Within r²SCAN+D3(BJ), a nanosheet of LiO2Cl (P4_2/ncm) (3 layers) is found to have an ionization energy of 5.00 eV.
The (110) face of RbClF (I4/mmm) (8.4 Å film) was studied in LDA, where its ionization energy equals 6.33 eV.
Within r²SCAN+rVV10, a sheet of Bi5SbSe3Te6 (remark: doubtful) is found to have an ionization energy of 5.66 eV.
Within r2SCAN, the (010) surface of SiGe (Cm) (3.9 Å film, hydrogen-capped) is found to have an ionization energy of 5.14 eV.
The (10-10) face of Cs2PbCl6 (P-3m1) (18.9 Å film) was studied in r2SCAN, where its ionization energy equals 6.68 eV.
The (100) face of ZrTiAs2Te2 (Imm2) (3.6 Å film) was studied in r2SCAN, where its ionization energy equals 4.58 eV.
Within SCAN+rVV10, the (100) face of Mg2Cd3Se2Te3 (Imm2) (8.9 Å film) (remark: doubtful: the cells may differ in a second way, such as a distortion that only some of them made, so their differences needn't come from the stated change) is found to have an ionization energy of 5.70 eV.
Within r2SCAN, the (100) face of CsH2I (Pmmn) (10.8 Å film) is found to have an ionization energy of 5.44 eV.